| formula | space group | theory | remark | single-crystal elastic constant C13 [GPa] | single-crystal elastic constant C33 [GPa] | single-crystal elastic constant C44 [GPa] | max. atomic spin moment m$_s$ [μB] | polycrystalline Poisson's ratio ν (Hill average) | polycrystalline longitudinal sound velocity [km s⁻¹] |
|---|---|---|---|---|---|---|---|---|---|
| Cr$_3$FeAl$_4$ | P4/mmm | DFT (r2SCAN) | not the ground state | 84.59 | 232.2 | 97.75 | 2.767 | 0.262 | 6.808 |